Calculated properties

We ran WC on V(Pb)^{0} in cubic Pb1 Pd1 Ti1 (F-43m) (24-atom simulation cell, with respect to the elemental phases) (remark: doubtful: it includes the strain energy of another functional's geometry) and found that its defect formation energy is 4.43 eV. We ran r²SCAN on O(i)^{0} in orthorhombic Al1 As1 Ga2 P2 (Pmm2) (24-atom simulation cell, with respect to the elemental phases) and found that its defect formation energy is -1.33 eV.